Simulation summary

When the (213) surface plane of Ag2HgSnTe4 (I-4) is calculated with r²SCAN+rVV10, the surface energy γ is 0.42 J/m^2.
We ran Boltzmann equation in PET-MAD, on a structure that the potential relaxed and DFT didn't on Rb2LiBi (P6_3/mmc) (temperature: 300) and found that its relative coherence contribution to the lattice thermal conductivity at 300 K (BTE, machine-learned potential) is 6.47 %, its proportion of heat-carrying phonon scattering due to 4-phonon interactions at 300 K (Peierls-Boltzmann equation, machine-learning force field) is 22.5 %, its Λ at κ_cum/κL = 0.5 (MLP-based phonon BTE, 300 K) is 8.7 nm, its a-axis lattice thermal conductivity at 300 K (BTE, machine-learned potential) is 0.81 W/(m·K), its b-axis lattice thermal conductivity at 300 K (machine-learned interatomic potential, phonon BTE) is 0.81 W/(m·K) and its phonon thermal conductivity along the c axis at 300 K from the BTE with an ML potential is 1.06 W/(m·K).
When the (001) surface plane of Hf3Ge (P4_2/n) is calculated with DFT-r2SCAN, the E_vac − EF is 4.21 eV.
We ran DFT-r2SCAN on TiNi8Ga3 (Immm) and found that its net magnetic moment μ is 0.00 μ_B/atom.
When Rb2GeSbOS3I (P2_1) is calculated with r²SCAN+rVV10, the V/N is 29.4 Å³/atom.
We ran DFT-HSE06 on Mg6TiO8 (Fm-3m) and found that its calculated Eg^dir is 5.59 eV, its calculated density is 3.57 g/cm3 and its energy above the lowest-energy combination of other phases is 29 meV/atom.
We ran r²SCAN+rVV10 on the (021) surface of SOF2 (P21/c) and found that its surface energy γ is 0.16 J/m^2.
When CsKPdC2 (C2/m) (temperature: 300) is calculated with DFT-r2SCAN, the lattice thermal conductivity along the c axis at 300 K (BTE, r2SCAN) is 9.79 W/(m·K).
We ran DFT-r2SCAN on the (001) surface plane of Hf2Nb9Tc (Pmm2) and found that its surface energy γ is 2.20 J/m^2.
We ran DFT-HSE06 on PbCuCrS3 (Cmcm) and found that its calculated band gap is 0.79 eV.
When the (310) surface of Mg3GaN (Pm-3m) is calculated with DFT-r2SCAN, the E_vac − EF is 3.57 eV.
When MoO3 (P6_3/m) (temperature: 300) is calculated with Boltzmann equation in r²SCAN+U, the orientation-averaged phonon thermal conductivity at T = 300 K from r²SCAN+U Boltzmann transport calculations is 4.19 W/(m·K), the smallest principal value of the r2SCAN+U lattice thermal conductivity tensor at 300 K is 1.64 W/(m·K), the lattice thermal conductivity anisotropy κ_max/κ_min at 300 K (r2SCAN+U) is 5.7, the r2SCAN+U average phonon linewidth-to-frequency ratio at 300 K is 2.2 % and the relative contribution of phonon coherences to the lattice thermal conductivity at 300 K (BTE, r2SCAN+U) is 5.88 %.